Relaxed structures from a DFT study of a Ge dangling bond (backed by three Ge) near the interface of HfO2 on Ge(001)

They can include metastable forms and reference structures, such as a clean host or a free molecule. Learned potentials proposed many of the starting structures, and made any amorphous part.

A reaction's end (FGe88H4Hf37O86, net moment 1 μB), relaxed in r2SCAN:
216
Lattice="11.3521 0 0 0 11.3521 0 -0.0988 -0.4446 27.7928" pbc="T T T"
Ge 0.364 2.431 0.471
Ge 8.181 5.5 0.534
Ge 5.889 7.931 0.499
Ge 11.119 8.751 0.474
Ge 2.676 0.04 0.621
Ge 3.312 4.979 0.623
Ge 5.13 3.214 0.654
Ge 8.804 11.279 0.69
Ge 9.835 7.01 1.695
Ge 7.092 9.778 1.72
Ge 4.216 1.367 1.947
Ge 1.466 4.087 1.931
Ge 4.207 6.88 1.924
Ge 6.945 4.082 2.041
Ge 1.322 9.889 1.987
Ge 10.1 1.394 2.073
Ge 11.302 5.598 3.167
Ge 5.679 11.217 3.209
Ge 2.792 8.399 3.27
Ge 8.493 8.409 3.255
Ge 2.784 2.676 3.446
Ge 8.503 2.74 3.362
Ge 5.643 5.592 3.453
Ge 0.022 11.258 3.518
Ge 7.08 1.26 4.706
Ge 9.915 4.225 4.72
Ge 1.365 6.973 4.674
Ge 4.243 9.836 4.689
Ge 4.212 4.137 4.801
Ge 7.085 7.047 4.771
Ge 9.874 9.803 4.767
Ge 1.421 1.321 4.915
Ge 5.671 2.706 6.143
Ge 2.78 5.586 6.14
Ge 11.326 8.387 6.136
Ge 11.31 2.795 6.197
Ge 8.503 5.628 6.175
Ge 5.647 8.452 6.166
Ge 2.869 11.226 6.221
Ge 8.477 11.248 6.164
Ge 4.281 1.326 7.622
Ge 9.882 1.341 7.582
Ge 1.392 4.211 7.606
Ge 7.069 4.165 7.555
Ge 4.194 7.014 7.553
Ge 9.924 7.021 7.617
Ge 1.387 9.804 7.575
Ge 7.072 9.867 7.595
Ge -0.032 -0.097 8.973
Ge 5.693 -0.085 9.04
Ge 2.825 2.776 8.988
Ge 8.495 2.79 8.999
Ge -0.012 5.615 9.037
Ge 5.616 5.587 8.957
Ge 2.777 8.393 9.012
Ge 8.521 8.489 9.007
Ge 7.057 7.044 10.314
Ge 1.381 1.346 10.358
Ge 7.117 1.363 10.432
Ge 4.196 4.212 10.446
Ge 9.938 4.188 10.434
Ge 4.207 9.836 10.371
Ge 1.349 7.04 10.508
Ge 9.942 9.881 10.502
Ge 2.791 -0.075 11.739
Ge 8.525 5.721 11.729
Ge 5.628 8.409 11.749
Ge -0.016 2.712 11.844
Ge 5.657 2.772 11.792
Ge 8.59 0.036 11.907
Ge 2.703 5.567 11.918
Ge -0.005 8.485 12.008
Ge 7.248 4.136 13.043
Ge 4.153 1.372 13.136
Ge 7.039 9.928 13.08
Ge 4.191 7.009 13.218
Ge 1.256 4.15 13.385
Ge 9.909 6.996 13.392
Ge 1.454 10.008 13.357
Ge 10.041 1.37 13.476
Ge 5.884 5.641 14.31
Ge 5.49 -0.151 14.435
Ge 8.988 3.295 14.548
Ge 8.187 8.374 14.532
Ge 3.153 8.782 14.609
Ge 2.683 2.576 14.668
Ge 10.737 5.096 14.735
O 6.765 7.223 14.709
Ge 0.339 0.209 14.992
O 4.368 10.021 15.25
H 3.026 5.593 15.353
H 6.291 0.508 15.568
O 1.691 1.33 15.626
O 3.817 3.264 15.767
O 8.061 3.079 16.003
O 5.773 5.272 16.052
O 2.551 8.425 16.202
O 2.913 5.683 16.3
O 8.006 8.816 16.256
O 11.008 10.734 16.345
F 10.478 2.114 16.574
O 8.44 5.937 16.682
Hf 6.593 7.141 16.854
O 11.285 7.958 17.079
O 4.95 8.066 17.2
O 8.066 0.478 17.427
O 4.316 0.597 17.366
Hf 7.404 4.204 17.485
Hf 4.062 4.348 17.537
Hf 1.717 7.002 17.462
O 5.688 3.044 17.62
Hf 4.078 9.832 17.554
O 2.111 10.563 17.629
O 0.228 5.618 17.808
Hf 2.379 1.193 17.943
O 2.301 3.26 17.939
Hf 6.234 1.126 17.979
Hf 0.214 9.774 18.11
Hf 9.793 6.765 18.19
Hf 8.165 9.861 18.152
O 6.103 10.303 18.201
Hf 9.792 1.592 18.351
O 5.839 5.631 18.388
O 7.632 7.719 18.524
O 0.527 1.165 18.751
O 2.822 5.662 18.765
O 9.854 10.956 18.817
O 8.057 2.694 18.854
O 10.496 3.491 19.006
O 8.323 5.245 18.978
O 1.757 8.299 18.973
O 9.844 8.688 18.951
Hf 0.975 4.239 19.153
O 3.964 9.84 19.572
O 4.215 3.739 19.848
O 5.775 0.973 19.884
O 2.897 1.076 19.9
Hf 6.811 6.45 19.953
O 10.241 6.22 20.082
O 7.764 10.215 20.138
O 0.537 10.254 20.139
Hf 9.128 4.054 20.453
O 5.997 8.175 20.532
Hf 5.746 10.246 20.598
O 10.127 1.43 20.733
O 1.266 2.929 20.75
Hf 3.404 5.443 20.782
Hf 2.405 9.111 20.778
Hf 0.909 0.907 20.893
Hf 4.448 2.082 20.937
O 1.301 5.448 20.868
Hf 9.653 10.247 20.9
O 7.89 5.463 21.345
O 3.368 7.366 21.282
O 5.379 5.767 21.447
O 10.497 4.366 21.893
Hf 10.926 6.663 21.91
O 9.498 8.48 21.891
O 8.124 3.037 22.016
O 4.18 9.558 22.042
O 0.889 8.261 22.078
O 1.987 10.819 22.07
O 5.415 0.329 22.26
O 10.849 -0.314 22.402
O 8.341 0.084 22.426
Hf 5.152 7.753 22.401
O 3.201 1.752 22.486
Hf 1.004 3.951 22.526
O 3.051 4.423 22.499
O 5.345 3.135 22.563
Hf 9.535 1.676 22.721
Hf 6.797 4.498 22.75
O 6.732 9.203 22.769
O 0.345 1.981 23.094
Hf 3.628 -0.131 23.336
O 9.549 6.422 23.415
O 6.752 6.696 23.361
O 0.776 5.811 23.467
Hf 0.632 9.737 23.461
Hf 8.38 8.167 23.669
Hf 6.772 -0.252 23.788
Hf 3.771 3.232 23.973
O 4.586 7.475 24.326
O 2.5 9.729 24.256
O 9.601 3.387 24.429
O 10.366 8.936 24.463
O 1.733 3.652 24.57
O 9.659 0.932 24.692
O 7.354 4.599 24.682
O 4.993 10.472 24.683
O 7.065 1.539 24.765
O 4.805 4.711 24.842
O 2.935 1.372 24.887
O 8.047 9.888 24.898
O 0.426 -0.299 25.143
Hf 0.942 1.675 25.063
Hf 9.321 5.361 25.088
Hf 6.06 6.277 25.279
Hf 1.437 5.705 25.406
O 8.097 7.01 25.484
Hf 3.664 8.821 25.607
Hf 9.823 10.505 25.62
Hf 8.564 2.298 25.757
O 2.197 7.475 25.794
O 10.998 5.697 26.128
O 11.047 2.328 26.627
O 5.255 7.796 26.655
O 2.562 4.795 26.845
O 8.614 0.481 27.009
H 5.513 2.367 27.042
O 8.639 4.095 26.952
H 0.364 7.943 26.966
O 3.357 9.941 27.25
O 1.51 0.833 27.628
O 6.7 6.021 27.616
O 9.912 9.679 27.622

A reaction's end (FGe88H4Hf37O86, net moment 1 μB), relaxed in r2SCAN:
216
Lattice="11.3521 0 0 0 11.3521 0 -0.0988 -0.4446 27.7928" pbc="T T T"
Ge 0.365 2.425 0.475
Ge 8.203 5.508 0.531
Ge 5.899 7.932 0.483
Ge 11.129 8.764 0.473
Ge 2.679 0.035 0.609
Ge 3.341 4.983 0.617
Ge 5.149 3.216 0.662
Ge 8.81 11.299 0.666
Ge 9.845 7.023 1.694
Ge 7.102 9.787 1.706
Ge 4.221 1.365 1.939
Ge 1.474 4.097 1.91
Ge 4.222 6.885 1.924
Ge 6.96 4.096 2.042
Ge 1.33 9.895 1.991
Ge 10.101 1.395 2.075
Ge 11.312 5.605 3.163
Ge 5.687 11.22 3.207
Ge 2.8 8.402 3.272
Ge 8.499 8.42 3.253
Ge 2.79 2.686 3.436
Ge 8.509 2.746 3.365
Ge 5.653 5.599 3.458
Ge 0.024 11.262 3.521
Ge 7.084 1.266 4.709
Ge 9.924 4.231 4.72
Ge 1.371 6.978 4.678
Ge 4.248 9.842 4.69
Ge 4.217 4.144 4.805
Ge 7.091 7.058 4.774
Ge 9.877 9.809 4.774
Ge 1.424 1.331 4.909
Ge 2.784 5.592 6.149
Ge 11.329 8.391 6.143
Ge 8.479 -0.098 6.173
Ge 5.675 2.71 6.15
Ge 11.314 2.799 6.2
Ge 8.508 5.633 6.175
Ge 5.649 8.458 6.17
Ge 2.869 11.233 6.219
Ge 4.277 1.332 7.625
Ge 9.886 1.347 7.593
Ge 1.393 4.212 7.612
Ge 7.076 4.17 7.563
Ge 4.196 7.025 7.567
Ge 9.925 7.023 7.622
Ge 1.39 9.812 7.583
Ge 7.069 9.872 7.602
Ge -0.027 -0.09 8.987
Ge 5.682 -0.08 9.045
Ge 2.825 2.779 9
Ge 8.501 2.796 9.017
Ge -0.015 5.611 9.042
Ge 5.618 5.591 8.966
Ge 2.778 8.407 9.031
Ge 8.516 8.487 9.012
Ge 7.051 7.048 10.33
Ge 1.381 1.359 10.381
Ge 7.102 1.367 10.433
Ge 4.205 9.855 10.401
Ge 4.194 4.219 10.459
Ge 9.947 4.191 10.461
Ge 1.346 7.03 10.51
Ge 9.936 9.879 10.5
Ge 8.52 5.72 11.747
Ge 2.788 -0.048 11.781
Ge 5.662 2.788 11.808
Ge 5.606 8.396 11.77
Ge 8.568 0.03 11.893
Ge 0.004 2.728 11.888
Ge 2.701 5.569 11.935
Ge -0.015 8.469 11.998
Ge 7.239 4.152 13.08
Ge 7.037 9.913 13.079
Ge 4.181 1.396 13.188
Ge 4.165 7.003 13.254
Ge 1.438 9.974 13.343
Ge 9.996 1.366 13.45
Ge 1.284 4.179 13.447
Ge 9.911 6.984 13.405
Ge 5.855 5.658 14.33
Ge 5.506 -0.167 14.45
Ge 8.18 8.358 14.538
Ge 8.99 3.297 14.57
Ge 3.146 8.78 14.621
Ge 2.64 2.534 14.73
O 6.742 7.23 14.733
Ge 10.741 5.098 14.78
Ge 0.24 0.133 14.921
O 4.363 10.024 15.251
O 1.579 1.254 15.522
H 6.313 0.481 15.585
O 8.114 3.065 16.059
O 5.753 5.243 16.064
O 2.547 8.471 16.221
O 3.418 2.877 16.262
O 8.015 8.789 16.268
O 10.924 10.712 16.315
O 2.967 5.647 16.36
F 10.536 2.129 16.492
O 8.405 5.923 16.679
Hf 6.563 7.144 16.879
O 11.282 7.957 17.048
H 1.442 3.74 17.202
O 4.938 8.084 17.23
O 8.055 0.475 17.363
O 4.319 0.573 17.381
Hf 1.772 6.919 17.39
Hf 7.387 4.212 17.493
O 5.665 3.068 17.584
Hf 3.988 4.472 17.577
O 0.199 5.572 17.616
Hf 4.021 9.841 17.567
O 2.087 10.678 17.557
Hf 2.39 1.299 17.775
Hf 6.233 1.156 17.961
O 1.842 3.442 18.033
Hf 9.801 6.82 18.077
Hf 0.24 9.773 18.058
Hf 8.149 9.883 18.121
Hf 9.8 1.586 18.244
O 6.102 10.305 18.213
O 5.821 5.647 18.408
O 7.646 7.687 18.531
O 0.504 1.147 18.684
O 7.966 2.613 18.85
O 9.838 10.98 18.796
O 2.684 5.704 18.892
O 1.832 8.365 18.866
O 9.834 8.715 18.92
O 10.369 3.476 18.957
O 8.354 5.204 19.028
Hf 0.579 4.596 19.432
O 3.949 9.913 19.58
O 2.849 1.191 19.77
O 4.147 3.767 19.78
O 5.756 0.982 19.87
O 10.577 6.303 19.878
Hf 6.822 6.417 19.976
O 0.526 10.239 20.09
O 7.775 10.215 20.121
Hf 8.953 3.788 20.455
O 6.019 8.163 20.536
Hf 5.758 10.247 20.578
O 10.08 1.553 20.706
O 1.236 3.046 20.727
Hf 2.394 9.112 20.723
Hf 0.917 0.992 20.753
Hf 3.366 5.439 20.826
Hf 9.68 10.168 20.821
Hf 4.411 2.102 20.855
O 1.303 5.594 21.12
O 7.833 5.304 21.348
O 3.366 7.38 21.256
O 5.343 5.761 21.456
O 10.493 4.414 21.626
O 9.468 8.403 21.796
Hf 10.904 6.692 21.879
O 4.183 9.552 22.018
O 1.978 10.848 21.992
O 8.086 2.934 22.14
O 0.869 8.268 22.067
O 10.827 -0.305 22.316
O 5.428 0.314 22.251
O 8.342 -0.011 22.434
O 3.195 1.743 22.42
Hf 5.139 7.747 22.39
O 5.306 3.114 22.483
O 2.978 4.4 22.538
Hf 0.93 3.965 22.579
Hf 9.526 1.556 22.703
Hf 6.741 4.46 22.828
O 6.722 9.181 22.789
O 0.334 1.982 23.059
Hf 3.623 -0.14 23.279
O 6.756 6.67 23.347
O 9.491 6.417 23.352
Hf 0.638 9.78 23.406
O 0.58 5.758 23.576
Hf 8.371 8.174 23.646
Hf 6.757 -0.261 23.795
Hf 3.75 3.19 23.926
O 2.508 9.704 24.189
O 4.595 7.46 24.324
O 9.737 3.436 24.438
O 10.346 8.961 24.375
O 1.715 3.638 24.602
O 9.757 0.951 24.705
O 7.165 1.537 24.723
O 7.454 4.583 24.726
O 4.943 4.668 24.656
O 4.974 10.48 24.673
O 2.897 1.352 24.819
O 8.044 9.894 24.912
Hf 0.889 1.666 25.031
O 0.45 -0.337 25.128
Hf 9.397 5.393 25.057
Hf 6.102 6.279 25.27
Hf 1.415 5.694 25.453
O 8.115 7.035 25.454
Hf 3.657 8.82 25.576
Hf 9.829 10.495 25.607
Hf 8.641 2.352 25.736
O 2.182 7.472 25.76
O 11.001 5.721 26.236
O 11.036 2.319 26.635
O 5.253 7.787 26.64
O 2.674 4.818 26.805
O 8.637 0.499 26.985
H 5.525 2.385 27.042
O 8.688 4.093 26.975
H 0.388 7.974 26.967
O 3.336 9.933 27.223
O 1.506 0.826 27.627
O 6.722 6.026 27.594
O 9.92 9.687 27.608

A reaction's end (FGe88H4Hf37O86, net moment 1 μB), relaxed in r2SCAN:
216
Lattice="11.3521 0 0 0 11.3521 0 -0.0988 -0.4446 27.7928" pbc="T T T"
Ge 11.078 8.805 0.434
Ge 0.385 2.441 0.456
Ge 8.185 5.509 0.533
Ge 5.884 7.94 0.496
Ge 2.692 0.046 0.595
Ge 3.348 4.992 0.646
Ge 8.752 -0.002 0.654
Ge 5.149 3.223 0.672
Ge 9.829 7.038 1.672
Ge 7.087 9.799 1.706
Ge 4.217 1.373 1.943
Ge 1.476 4.096 1.916
Ge 4.219 6.891 1.943
Ge 10.097 1.41 2.046
Ge 1.314 9.902 1.953
Ge 6.955 4.099 2.055
Ge 11.3 5.61 3.14
Ge 8.487 8.424 3.244
Ge 5.673 11.218 3.206
Ge 2.778 8.41 3.259
Ge 2.784 2.686 3.441
Ge 8.512 2.747 3.361
Ge 5.648 5.601 3.47
Ge 0.011 11.264 3.493
Ge 7.081 1.259 4.7
Ge 9.919 4.239 4.707
Ge 1.358 6.972 4.661
Ge 4.232 9.842 4.682
Ge 4.211 4.14 4.808
Ge 7.088 7.061 4.774
Ge 9.871 9.808 4.76
Ge 1.409 1.324 4.896
Ge 5.672 2.702 6.143
Ge 2.771 5.588 6.14
Ge 11.316 8.378 6.126
Ge 11.303 2.8 6.184
Ge 8.504 5.63 6.167
Ge 5.635 8.456 6.163
Ge 2.856 11.23 6.207
Ge 8.469 11.242 6.168
Ge 7.072 4.164 7.548
Ge 4.271 1.321 7.613
Ge 9.872 1.351 7.574
Ge 1.385 4.202 7.604
Ge 4.186 7.017 7.556
Ge 9.917 7.014 7.617
Ge 1.379 9.797 7.555
Ge 7.061 9.854 7.605
Ge 11.309 -0.107 8.94
Ge 5.62 5.584 8.947
Ge 5.673 -0.09 9.04
Ge 2.822 2.768 8.988
Ge 8.485 2.79 9.009
Ge -0.028 5.596 9.035
Ge 2.766 8.401 9.01
Ge 8.502 8.459 9.02
Ge 1.375 1.313 10.332
Ge 7.088 1.362 10.432
Ge 4.206 4.209 10.436
Ge 7.056 6.999 10.353
Ge 4.201 9.829 10.388
Ge 9.935 4.171 10.458
Ge 1.33 7.033 10.486
Ge 9.925 9.885 10.47
Ge 2.785 -0.065 11.756
Ge -0.002 2.666 11.825
Ge 5.642 2.77 11.82
Ge 8.537 5.685 11.804
Ge 5.607 8.378 11.762
Ge 8.554 0.015 11.881
Ge 2.712 5.57 11.878
Ge 11.302 8.466 11.965
Ge 7.217 4.108 13.134
Ge 7.017 9.912 13.079
Ge 4.132 1.389 13.187
Ge 4.163 6.983 13.24
Ge 1.285 4.146 13.303
Ge 1.439 9.939 13.307
Ge 9.992 1.34 13.432
Ge 9.93 7.005 13.435
Ge 5.857 5.658 14.334
Ge 5.477 -0.164 14.443
Ge 8.166 8.364 14.54
Ge 9.01 3.268 14.589
Ge 3.159 8.774 14.594
Ge 2.559 2.543 14.694
Ge 10.802 4.961 14.688
O 6.725 7.242 14.745
Ge 0.236 0.076 14.89
O 4.36 10.011 15.261
O 1.528 1.239 15.505
H 6.282 0.496 15.581
F 0.096 3.577 16.041
O 5.809 5.226 16.057
O 3.414 2.841 16.191
O 2.531 8.474 16.19
O 8.57 3.005 16.298
O 8.008 8.799 16.273
O 10.863 10.788 16.342
O 3.007 5.648 16.369
O 8.403 5.926 16.694
Hf 6.53 7.127 16.889
H 0.23 4.701 16.973
O -0.021 7.905 17.152
O 4.892 8.057 17.263
O 8.057 0.519 17.443
O 4.285 0.572 17.383
Hf 1.873 6.945 17.396
O 5.718 3.052 17.524
Hf 7.455 4.209 17.502
O 2.056 10.69 17.537
Hf 3.912 4.378 17.586
O 0.268 5.5 17.58
Hf 3.97 9.828 17.589
Hf 2.374 1.379 17.706
Hf 6.178 1.132 17.955
Hf 0.258 9.781 18.049
Hf 8.136 9.889 18.111
O 2.124 3.385 18.208
Hf 9.755 6.832 18.151
O 6.093 10.292 18.165
Hf 9.717 1.598 18.434
O 5.86 5.629 18.419
O 7.652 7.688 18.532
O 0.463 1.195 18.59
O 1.969 8.398 18.84
O 10.434 3.517 18.921
O 2.736 5.724 18.91
O 9.813 8.723 18.934
O 9.831 10.979 18.856
O 7.98 2.684 18.955
O 8.391 5.24 19.031
Hf 0.805 4.41 19.391
O 3.963 9.944 19.608
O 2.834 1.158 19.77
O 5.749 0.966 19.867
O 4.242 3.764 19.852
O 10.631 6.27 19.877
Hf 6.827 6.423 19.977
O 0.573 10.214 20.048
O 7.745 10.184 20.11
Hf 9.046 3.881 20.481
O 5.988 8.152 20.523
O 10.026 1.609 20.613
Hf 5.751 10.237 20.6
Hf 0.957 0.905 20.664
Hf 2.431 9.09 20.745
O 1.19 2.939 20.8
Hf 3.434 5.427 20.847
Hf 4.414 2.079 20.878
Hf 9.616 10.143 20.852
O 1.354 5.494 21.084
O 3.381 7.36 21.303
O 7.89 5.363 21.364
O 5.396 5.762 21.491
O 10.523 4.397 21.755
O 9.472 8.377 21.807
Hf 10.957 6.643 21.887
O 4.179 9.533 22.049
O 1.995 10.839 21.985
O 8.123 2.963 22.123
O 0.868 8.285 22.081
O 10.852 -0.226 22.234
O 5.437 0.296 22.244
O 8.36 -0.001 22.382
Hf 5.174 7.742 22.416
O 3.214 1.728 22.459
O 5.357 3.108 22.488
O 3.046 4.359 22.529
Hf 1 3.931 22.621
Hf 9.582 1.599 22.696
Hf 6.781 4.464 22.81
O 6.746 9.169 22.759
O 0.304 2.018 23.238
Hf 3.638 -0.148 23.293
O 9.565 6.414 23.405
O 6.781 6.657 23.388
Hf 0.617 9.834 23.396
O 0.693 5.758 23.551
Hf 8.389 8.146 23.668
Hf 6.781 -0.254 23.784
Hf 3.843 3.174 23.954
O 4.599 7.454 24.335
O 2.452 9.78 24.253
O 9.631 3.398 24.436
O 10.321 9.031 24.357
O 9.386 0.919 24.642
O 1.822 3.648 24.628
O 4.993 10.42 24.642
O 6.833 1.581 24.734
O 4.931 4.688 24.71
O 7.423 4.513 24.753
O 3.041 1.356 24.883
O 7.986 9.842 24.927
O 0.324 -0.207 25.067
Hf 1.056 1.699 25.14
Hf 9.401 5.35 25.094
Hf 6.094 6.274 25.305
Hf 1.466 5.71 25.456
O 8.13 6.985 25.48
Hf 8.365 2.408 25.646
Hf 3.672 8.839 25.575
Hf 9.746 10.559 25.594
O 2.191 7.499 25.761
O 11.033 5.696 26.203
O 11.125 2.374 26.611
O 5.246 7.792 26.647
O 2.687 4.86 26.84
H 0.292 8.011 26.905
O 8.534 0.554 26.978
H 5.525 2.395 27.049
O 8.661 4.086 26.976
O 3.376 9.945 27.226
O 1.54 0.842 27.572
O 6.693 6.022 27.601
O 9.869 9.744 27.591

A reaction's end (FGe88H4Hf37O86, net moment 1 μB), relaxed in r2SCAN:
216
Lattice="11.3521 0 0 0 11.3521 0 -0.0988 -0.4446 27.7928" pbc="T T T"
Ge 0.334 2.405 0.474
Ge 8.149 5.491 0.537
Ge 5.861 7.924 0.495
Ge 11.133 8.716 0.467
Ge 2.642 0.021 0.627
Ge 5.12 3.203 0.632
Ge 3.288 4.955 0.614
Ge 8.826 11.217 0.706
Ge 9.836 6.985 1.676
Ge 7.09 9.751 1.712
Ge 4.211 1.352 1.92
Ge 1.458 4.056 1.927
Ge 4.189 6.862 1.914
Ge 6.93 4.06 2.037
Ge 1.311 9.867 1.998
Ge 10.095 1.365 2.082
Ge 11.307 5.58 3.149
Ge 8.5 8.386 3.238
Ge 5.682 11.207 3.184
Ge 2.795 8.387 3.268
Ge 2.791 2.655 3.432
Ge 8.503 2.725 3.356
Ge 5.639 5.581 3.44
Ge 0.028 11.245 3.527
Ge 7.084 1.24 4.69
Ge 9.934 4.213 4.703
Ge 1.371 6.952 4.657
Ge 4.26 9.826 4.672
Ge 4.218 4.119 4.783
Ge 7.097 7.031 4.753
Ge 9.879 9.782 4.753
Ge 1.441 1.306 4.907
Ge 5.688 2.695 6.121
Ge 2.799 5.576 6.118
Ge -0.011 8.372 6.113
Ge 5.674 8.449 6.145
Ge 8.49 11.231 6.144
Ge -0.012 2.793 6.18
Ge 8.529 5.621 6.153
Ge 2.899 11.221 6.205
Ge 9.904 1.336 7.54
Ge 7.099 4.155 7.516
Ge 4.222 7.007 7.519
Ge 1.415 9.788 7.535
Ge 4.316 1.317 7.61
Ge 1.434 4.2 7.594
Ge 9.947 7.018 7.603
Ge 7.1 9.853 7.588
Ge -0.001 -0.103 8.909
Ge 5.664 5.59 8.908
Ge 5.733 -0.089 9.029
Ge 2.886 2.779 8.983
Ge 8.52 2.78 8.959
Ge 0.03 5.617 9.006
Ge 2.823 8.401 8.973
Ge 8.551 8.483 9.011
Ge 1.43 1.309 10.289
Ge 7.071 7.031 10.307
Ge 7.159 1.366 10.418
Ge 4.295 4.226 10.425
Ge 9.975 4.175 10.371
Ge 4.264 9.819 10.353
Ge 1.405 7.048 10.459
Ge 9.979 9.921 10.465
Ge 2.854 -0.076 11.696
Ge 0.033 2.678 11.734
Ge 8.548 5.681 11.685
Ge 5.742 2.782 11.811
Ge 2.808 5.604 11.849
Ge 5.647 8.386 11.772
Ge 8.626 0.059 11.907
Ge 0.054 8.527 11.923
Ge 4.199 1.378 13.105
Ge 7.354 4.124 13.123
Ge 7.063 9.944 13.07
Ge 1.397 4.093 13.163
Ge 9.891 7.093 13.231
Ge 4.22 6.992 13.283
Ge 1.559 9.96 13.297
Ge 10.138 1.398 13.438
Ge 10.945 5.212 14.321
Ge 5.951 5.652 14.302
Ge 5.513 -0.134 14.431
Ge 8.225 8.411 14.529
Ge 2.729 2.601 14.618
Ge 9.202 3.36 14.629
O 6.824 7.246 14.693
Ge 3.199 8.766 14.668
Ge 0.449 0.172 14.871
O 4.343 10.098 15.242
F 0.697 6.105 15.432
H 6.297 0.539 15.568
O 1.664 1.405 15.555
O 3.843 3.257 15.735
O 5.952 5.229 16.023
O 8.072 8.86 16.249
O 11.06 10.788 16.243
O 8.667 3.072 16.276
O 3.187 5.855 16.344
O 2.538 8.534 16.251
H 10.868 1.976 16.691
O 8.511 5.987 16.674
Hf 6.624 7.154 16.843
O 11.237 7.975 17.093
O 5.051 8.208 17.08
O 4.331 0.652 17.438
Hf 7.487 4.222 17.449
Hf 4.047 4.481 17.422
Hf 1.779 6.89 17.357
O 8.055 0.564 17.517
O 5.778 3.09 17.528
Hf 4.083 9.884 17.59
O 2.117 10.654 17.609
O 2.296 3.307 17.895
O 0.218 5.641 17.915
Hf 2.399 1.261 17.986
Hf 0.287 9.745 17.995
Hf 6.228 1.21 18.093
Hf 8.13 9.888 18.14
Hf 9.833 6.769 18.2
O 6.132 10.365 18.245
O 5.792 5.716 18.346
O 7.63 7.772 18.521
Hf 9.704 1.579 18.58
O 0.482 1.281 18.689
O 9.91 10.887 18.662
O 2.771 5.622 18.823
O 1.848 8.315 18.865
O 7.988 2.733 18.968
O 10.433 3.512 18.965
O 8.259 5.287 18.959
O 9.911 8.634 19.098
Hf 0.964 4.218 19.158
O 4.006 9.885 19.604
O 2.837 1.077 19.938
Hf 6.757 6.491 19.931
O 5.769 0.982 19.992
O 4.21 3.709 19.952
O 0.584 10.282 20.042
O 10.18 6.128 20.122
O 7.857 10.243 20.169
Hf 9.092 4.139 20.452
O 5.977 8.21 20.542
O 10.029 1.401 20.665
Hf 2.405 9.108 20.706
Hf 9.788 9.978 20.738
Hf 5.804 10.274 20.706
O 1.193 2.905 20.76
Hf 3.365 5.416 20.806
Hf 0.866 0.895 20.912
O 1.258 5.406 20.903
Hf 4.408 2.072 21.031
O 7.835 5.521 21.331
O 3.321 7.366 21.265
O 5.336 5.787 21.444
O 10.448 4.331 21.936
Hf 10.873 6.614 21.935
O 9.403 8.367 21.882
O 8.07 3.098 21.998
O 0.784 8.271 21.977
O 4.123 9.566 22.048
O 1.911 10.81 22.076
O 10.731 10.949 22.304
O 5.315 0.344 22.357
Hf 5.084 7.771 22.398
O 3.105 1.758 22.53
Hf 0.962 3.923 22.536
O 8.098 0.288 22.567
O 3.006 4.428 22.556
Hf 9.422 1.686 22.707
O 5.292 3.136 22.654
Hf 6.744 4.525 22.721
O 6.663 9.262 22.752
O 0.279 1.917 23.053
Hf 3.536 -0.149 23.37
O 9.484 6.387 23.437
O 6.686 6.731 23.358
Hf 0.566 9.702 23.415
O 0.734 5.804 23.48
Hf 8.306 8.147 23.666
Hf 6.68 -0.221 23.906
Hf 3.704 3.234 24.034
O 2.42 9.65 24.23
O 4.516 7.458 24.319
O 9.495 3.353 24.433
O 10.302 8.906 24.425
O 1.632 3.615 24.582
O 9.622 0.908 24.689
O 7.253 4.628 24.651
O 4.873 10.438 24.737
O 2.844 1.342 24.918
O 4.689 4.714 24.947
O 7.988 9.864 24.911
O 6.964 1.511 24.985
Hf 0.851 1.642 25.039
O 0.374 -0.342 25.102
Hf 9.232 5.335 25.099
Hf 5.985 6.271 25.277
Hf 1.362 5.673 25.424
O 8.03 7.002 25.489
Hf 3.595 8.795 25.61
Hf 9.782 10.467 25.605
Hf 8.558 2.242 25.825
O 2.139 7.428 25.828
O 10.916 5.675 26.131
O 10.98 2.287 26.637
O 5.205 7.785 26.657
O 8.572 4.075 26.946
O 2.462 4.734 26.865
O 8.632 0.422 27.034
H 5.513 2.357 27.026
H 0.418 7.917 26.977
O 3.291 9.903 27.257
O 1.455 0.79 27.631
O 6.668 6.012 27.626
O 9.917 9.627 27.611
